m-HfO2, (Ti_Hf–H_i) defect complex, total spin moment of 0 μB in the +1 charge state and 1 μB in the 0 charge state, with a metastable structure in the +1 charge state | DD-r2SCAN (remark: the host also self-traps holes; such values missed their lab check) | emission width at 0 K (hole capture at charge 0) 0.56 eV
c-BAs, As_B, total magnetization (μB): 0 for q = +2, 1 for q = +1 | HISS (remark: such values missed their lab check) | emission width at 0 K (electron capture at charge +2) 0.12 eV | emission width at 0 K (hole capture at charge +1) 0.12 eV
rutile TiO2 (P4_2/mnm), Ir_Ti, total magnetization (μB): 2 for q = +3, 3 for q = +2 | DD-r2SCAN (remark: the spin is unsure; depends on the cell's size; such values missed their lab check) | emission width at 0 K (electron capture at charge +3) 0.48 eV
beta-Si3N4, Ta_i, total magnetization (μB): 2 for q = +1, 1 for q = 0 | HISS (remark: such values missed their lab check) | emission width at 0 K (electron capture at charge +1) 0.52 eV | emission width at 0 K (hole capture at charge 0) 0.55 eV
wurtzite AlN, (Zn_Al–V_Al) defect complex, total magnetization (μB): 3 for q = -1, 2 for q = -2 | DD-r2SCAN (remark: the spin is unsure; the pair isn't bound at some charges; such values missed their lab check) | emission width at 0 K (electron capture at charge -1) 0.52 eV | emission width at 0 K (hole capture at charge -2) 0.47 eV
alpha-Al2O3 (R-3c), vacancy of O next to a vacancy of O, net spin 1 μB at charge +3 and 0 μB at charge +2 | HISS (remark: one charge is never the lowest (negative U); a lower electronic state was found; the pair isn't bound at some charges; such values missed their lab check) | emission width at 0 K (electron capture at charge +3) 0.71 eV | emission width at 0 K (hole capture at charge +2) 0.74 eV